Computed values

Ca3NiN (space group Pm-3m) / r2SCAN / atomic volume: 21.8 Å³/atom
Li2MgGeSe4 (space group I-4) / r2SCAN / mass density: 3.63 g/cc / decomposition energy ΔEd (compound minus competing phases): -4 meV/atom / cohesive energy per atom: 3.41 eV per atom; vs measured: Li2MgGeSe4 (orthorhombic): density = 3.686 g/cm³ (single crystal, 153 K, calculated from X-ray cell)